First-principles data

cubic TiV₂Ir (F-43m, No. 216), Nb_V (next to 4 Ti and 4 V), 1 in 16 by r2SCAN meta-GGA => substitutional energy 0.24 eV
monoclinic Nb₂WSe₆ (C2/m, No. 12) by HSE06+D3(BJ) => calculated energy gap 0.00 eV
tetragonal Fe₄CoPdNi₂ (I4mm, No. 107) by GGA-PBEsol => calculated energy gap 0.00 eV
trigonal CuZnO₂ (P3m1, No. 156) by SevenNet-l3i5 (machine-learned potential) => Voigt–Reuss–Hill shear modulus 14.93 GPa, E_Hill 42.83 GPa, C11 155.1 GPa, C12 132.6 GPa, C13 89.42 GPa, C33 108.2 GPa
cubic TiPdZn₂ (F-43m, No. 216), (110) facet, 4.3 Å film by r2SCAN meta-GGA (remark: doubtful) => N(E) within ~0.2 eV of E_F 0.838 states/eV per atom
ScAlGe (P4/nmm), neutral Al-on-Ge antisite, 24-atom cell, from the pure elements by GGA-PBEsol => ΔE_f 0.65 eV
tetragonal Ti₂TaSi₂ (P4/mbm, No. 127), (100) facet, 10.0 Å film by r2SCAN meta-GGA => WF 4.13 eV
tetragonal Ti₂Pd₂Ni₂InAl (P-4m2, No. 115), Ag_Pd, 1 in 8 by r2SCAN meta-GGA => substitutional energy 1.50 eV